DFT results

monoclinic IrBa₂O₄ (P2/m, no. 10) | optB88-vdW | magnetization M: 0.1 Bohr magnetons per atom
GdY3Ga4O12 (Pm) | HISS | magnetization M: 0.3 Bohr magnetons per atom